* Sr3Ga3Ge2SbO14 (P321): SevenNet-l3i5 (machine-learned potential) volume per atom 14.1 Å3/atom